Relaxed structures from a DFT study of the reaction SiCl4* → SiCl3* + Cl* on Si-terminated NbSi2(10-12) precovered with 16.3 F per nm²

They can include metastable forms and reference structures, such as a clean host or a free molecule. Learned potentials proposed many of the starting structures, and made any amorphous part.

A slab (F25Nb27Si60), relaxed in rev-vdW-DF2 with the first 45 atoms held:
112
Lattice="14.3393 0 0 -4.658 10.7008 0 0 0 27.5" pbc="T T F"
Si 10.837 1.617 6
Si 6.56 2.243 6.037
Si -0.275 5.184 6
Si 9.787 5.81 6.037
Si 2.952 8.751 6
Si -1.325 9.377 6.037
Si 13.782 0.504 6.487
Si 2.67 4.071 6.487
Si 5.897 7.638 6.487
Nb 8.364 0.541 6.881
Si 4.105 1.081 6.863
Nb 11.592 4.108 6.881
Si 7.332 4.648 6.863
Nb 0.479 7.674 6.881
Si 10.559 8.215 6.863
Nb 0.284 2.986 7.313
Nb 3.511 6.553 7.313
Nb 6.738 10.12 7.313
Nb 1.702 0.082 7.744
Nb 4.929 3.648 7.744
Nb 8.156 7.215 7.744
Si 9.119 3.031 7.763
Si -1.993 6.598 7.763
Si 1.234 10.165 7.763
Si 12.238 1.901 8.138
Si 1.126 5.468 8.138
Si 4.353 9.035 8.138
Si 6.803 2.023 8.588
Si 2.526 2.649 8.626
Si 10.03 5.59 8.588
Si 5.753 6.216 8.626
Si -1.082 9.157 8.588
Si 8.981 9.783 8.626
Si 9.748 0.911 9.076
Si -1.364 4.478 9.076
Si 1.863 8.045 9.076
Nb 4.331 0.947 9.47
Si 0.071 1.487 9.451
Nb 7.558 4.514 9.47
Si 3.298 5.054 9.451
Nb 10.785 8.081 9.47
Si 6.525 8.621 9.451
Nb 10.589 3.393 9.901
Nb -0.523 6.96 9.901
Nb 2.704 10.526 9.901
Nb 11.982 0.498 10.282
Nb 0.877 4.064 10.326
Si 5.108 3.4 10.354
Si 8.323 6.984 10.35
Nb 4.092 7.617 10.395
Si -2.758 10.561 10.407
Si 11.423 5.861 10.727
Si 8.19 2.306 10.771
Si 0.328 9.424 10.826
Si 1.66 6.541 11.1
Si 9.252 9.594 11.119
Si 12.834 3.065 11.191
Si 6.006 6.037 11.203
Si 4.941 10.173 11.241
Si 2.789 2.409 11.257
Si 5.759 1.334 11.693
Si 8.975 4.918 11.655
Si -2.103 8.459 11.68
Nb 3.569 4.95 11.949
Nb 0.309 1.333 12.008
Nb 6.836 8.561 11.993
Si 10.33 1.886 12.062
Si -0.836 5.491 12.115
Si 2.458 9.219 12.091
Nb 6.698 3.829 12.442
Nb 9.885 7.394 12.4
Nb 3.509 0.232 12.559
Si 12.512 0.026 12.855
Si 1.196 4.263 12.91
Nb 11.161 4.412 12.893
Nb 8.011 0.824 12.953
Nb 0.169 7.856 12.963
Si 2.902 7.163 13.14
Si 12.348 2.247 13.493
F 7.811 7.298 13.543
F 4.578 3.834 13.601
F 0.686 2.809 13.68
F 5.705 8.663 13.923
F 9.853 8.943 14.132
Si -3.926 10.544 14.086
Si 3.999 2.243 14.224
Si 7.115 5.774 14.173
Si 4.883 10.011 14.546
F -2.371 10.13 14.518
Si 8.101 3.247 14.62
F 9.664 3.867 14.611
Si 1.141 5.819 14.648
Si 11.368 6.788 14.571
F -1.464 7.517 14.598
F 3.453 7.756 14.551
F 6.602 0.21 14.707
Si 0.377 10.347 14.662
F 11.81 5.228 14.94
F 5.76 6.248 14.87
F 10.863 0.126 15.047
F 8.643 1.697 14.956
F 0.784 8.748 14.96
F 2.805 2.79 15.14
F 5.248 2.302 15.256
F 8.203 5.894 15.361
F 0.188 0.389 15.487
F 2.412 5.639 15.618
F -0.043 5.519 15.698
F 10.808 7.281 15.977
F 4.305 9.596 15.973
F 7.556 3.527 16.094
F -0.193 10.645 16.126
